[optB88-vdW//rev-vdW-DF2] the reaction CHOH* → COH* + H* on Si-terminated IrSi(011) (axes b < a < c) (remark: not checked against measurements): ΔE_rxn (species adsorbed separately) = 0.26 eV
[r²SCAN+rVV10//rev-vdW-DF2] *CHOH → *COH + *H on the Co/Si-terminated CoSi2(110) facet (remark: not checked against measurements): ΔE_rxn (species adsorbed separately) = 0.25 eV
[rev-vdW-DF2] CH2CH* → CH2C* + H* on Cu(111) (remark: not checked against measurements): ΔE_rxn (species adsorbed separately) = 0.33 eV
[r²SCAN+rVV10//rev-vdW-DF2] reaction Zr(N(CH3)2)(Cp)* → Zr(N(CH3)2)* + (Cp)* on Si-terminated ZrSi2(021) (axes c < a < b) (remark: this method puts whole depositions too far uphill): ΔE_rxn (species adsorbed separately) = 1.13 eV
[RPBE//rev-vdW-DF2] dissociation step Al(CH3CH(CH2)CH3)2F(ad) → Al(CH3CH(CH2)CH3)2(ad) + F(ad) on the Al-terminated γ-TiAl(110) slab (remark: this method puts whole depositions too far uphill): ΔE_rxn (species adsorbed separately) = 0.42 eV
[r²SCAN on r²SCAN+rVV10 geometries] amorphous SiO2 of ordinary density, built by bond switching, reaction Si-O + HF → Si-F + H-O of one molecule with one Si-O bond, at one 1.62 Å bond picked for a low transition state, with the attacked Si bonded to 4 O, and the leaving O to 2 Si at an angle of 122° to the bond (remark: the same calculation in r2SCAN+rVV10 missed its lab check on reaction energies; the glass is a bond-switching model; the attacked bond doesn't fully break): product-state energy with the free molecule plus empty glass as the zero of energy (negative = more stable) = -0.43 eV
[r²SCAN+rVV10//rev-vdW-DF2] reaction Sc(CH3C(CH2)CH3)Cp2* → ScCp2* + CH3C(CH2)CH3* on Al/Sc-terminated Al3Sc(111) (remark: this method puts whole depositions too far uphill): ΔE_rxn (species adsorbed separately) = -0.60 eV
[RPBE//rev-vdW-DF2] IrH(PF3)3* → IrH(PF3)2* + PF3* on Ir(111) (remark: this method puts whole depositions too far uphill): ΔE_rxn (species adsorbed separately) = -0.84 eV
[rev-vdW-DF2] Mo–N bond scission of MoN* to Mo* + N* over Mo(111) (remark: this method puts whole depositions too far uphill): ΔE_rxn (species adsorbed separately) = -0.32 eV
[rev-vdW-DF2] *Si2H6 → *SiH3SiH2 + *H on the Co/Si-terminated CoSi(100) facet (remark: not checked against measurements): ΔE_rxn (species adsorbed separately) = -0.50 eV
[rev-vdW-DF2] the reaction SiH4* + Cl* → SiH3* + HCl* on Si-terminated hexagonal MoSi2(10-11) (remark: not checked against measurements): ΔE_rxn (species adsorbed separately) = 0.51 eV
[rev-vdW-DF2] CH3CH2CHC* → CH3CHCHC* + H* on Ni(111) (remark: not checked against measurements): ΔE_rxn (species adsorbed separately) = 0.09 eV
[r²SCAN+rVV10//rev-vdW-DF2] the reaction RuCl4* + AlH2* → AlH2Cl* + RuCl3* on Al-terminated RuAl(100) (remark: this method puts whole depositions too far uphill; a bond is so stretched that an adsorbate may be little more than its pieces): ΔE_rxn (species adsorbed separately) = -0.48 eV
[optB88-vdW//rev-vdW-DF2] Al(CH3CH(CH2)CH3)Br_ads → Al(CH3CH(CH2)CH3)_ads + Br_ads on Al3Ta(110) (Al termination) (remark: this method puts whole depositions too far uphill): ΔE_rxn (species adsorbed separately) = 0.39 eV
[RPBE//rev-vdW-DF2] the reaction TiCpCl3* + H* → TiCpCl2* + HCl* on Si-terminated C49-TiSi2(021) (axes a < c < b) (remark: this method puts whole depositions too far uphill; the surface itself rearranges): ΔE_rxn (species adsorbed separately) = -0.03 eV
[r²SCAN+rVV10//rev-vdW-DF2] the reaction SiI2CH3* → CH3* + SiI2* on Si-terminated PtSi(011) (axes b < a < c) (remark: not checked against measurements): ΔE_rxn (species adsorbed separately) = -0.30 eV
[optB88-vdW//rev-vdW-DF2] surface step AlCl* + H* → Al* + HCl* on an IrAl(110) surface terminated by both Al and Ir (remark: this method puts whole depositions too far uphill): ΔE_rxn (species adsorbed separately) = 2.41 eV
[r²SCAN+rVV10] Si(001)-2x1:Cl, reaction SiH4(g) + Cl* → SiH3* + HCl(g) (exchange with a surface group; the two bonds swap partners) at a surface Ge atom next to Ge, slab model with a 2.36 nm² lateral cell (remark: not checked against measurements; other bonds change too): ΔE_rxn from the separated reactants to the separated products = 0.20 eV, energy of the adsorbed products relative to the separated reactants, before desorption = 0.31 eV
[RPBE//rev-vdW-DF2] the reaction AlH2(dmap)* → AlH2* + dmap* on Al/Ni-terminated NiAl(110), dmap: 1-dimethylamino-2-propoxide (remark: this method puts whole depositions too far uphill): ΔE_rxn (species adsorbed separately) = 0.99 eV
[optB88-vdW//rev-vdW-DF2] the reaction CH3C* → CH3* + C* on Si-terminated NiSi2(111) (remark: not checked against measurements): ΔE_rxn (species adsorbed separately) = 0.33 eV
[rev-vdW-DF2] N atom transfer from adsorbed HCN to the Si-terminated (112) surface of tetragonal WSi2, leaving CH* (remark: not checked against measurements; the surface itself rearranges): ΔE_rxn (species adsorbed separately) = -0.98 eV
[rev-vdW-DF2//r²SCAN+rVV10] AlN(0001) with 0.75 ML NH2 + 0.25 ML NH3 on the surface Al atoms, reaction Mo(MeCp)(CO)2(NO) → Mo(MeCp)(CO)(NO)* + CO (Mo(MeCp)(CO)2(NO) = dicarbonyl(methylcyclopentadienyl)(nitrosyl)molybdenum), 1.00 nm² of surface per supercell (remark: not checked against measurements; the polar slab has an unscreened field): reaction energy with the products still adsorbed, referenced to the separated reactants = 0.64 eV, ΔE_rxn (separated reactants → separated products) = 0.83 eV, desorption energy E_des of the gas-phase product = 0.18 eV
[RPBE//rev-vdW-DF2] the reaction Mo((CH3)3CN)2(HN(CH3)2)(NH2)* → Mo((CH3)3CN)2(NH2)* + HN(CH3)2* on Mo/N-terminated β-Mo2N(001) (remark: this method puts whole depositions too far uphill; the program warned about an electronic state): ΔE_rxn (species adsorbed separately) = -0.73 eV
[rev-vdW-DF2//r²SCAN+rVV10] clean strained-Si (001) surface (2×1, +3.0% in-plane strain), reaction 2 P (top layer) → P2(g) + a dimer vacancy (desorption of a group V dimer) at the two atoms of one dimer (bare P and bare P), slab model with a 2.51 nm² lateral cell (remark: not checked against measurements): E_rxn to fully separated products = 4.66 eV